## Ga2SbAs3 (P3_1, no. 144)
r2SCAN+rVV10 results
ΔEf: -0.03 eV atom⁻¹

## In3SnGeBiAs2 (R3m, no. 160)
DFT-r2SCAN results
ΔEf: -0.16 eV atom⁻¹

## Sr2Mo2O5 (Cmmm, no. 65)
DFT-r2SCAN results
ΔEf: -2.41 eV atom⁻¹

## Nb7C2 (P21)
DFT-r2SCAN results
ΔEf: -0.36 eV atom⁻¹